| compound | space group | theory | remark | result |
|---|---|---|---|---|
| Σ9 (114)[1-10] symmetric tilt grain boundary in rock-salt TiC | - | DFT-r2SCAN | - | minimum C-C distance 1.40 Å; minimum C-Ti distance 2.02 Å; minimum Ti-Ti distance 2.85 Å |
| the (41-52) twin boundary in WC-type WC | - | DFT-r2SCAN | - | minimum C-C distance 1.48 Å; minimum C-W distance 2.06 Å; minimum W-W distance 2.57 Å |
| the Σ99 (771)[1-10] symmetric tilt grain boundary in diamond-cubic C | - | DFT-r2SCAN | a lower structure may exist | shortest C-C distance 1.45 Å |
| Sc2C3 | I-43d, No. 220 | rev-vdW-DF2 | has imaginary modes | minimum C-C distance 1.333 Å; minimum C-Sc distance 2.330 Å; minimum Sc-Sc distance 3.157 Å |
| the Σ9 (111)/(-1-15)[1-10] asymmetric tilt grain boundary in rock-salt TaC | - | DFT-r2SCAN | - | minimum C-C distance 1.50 Å; minimum C-Ta distance 2.03 Å; minimum Ta-Ta distance 2.89 Å |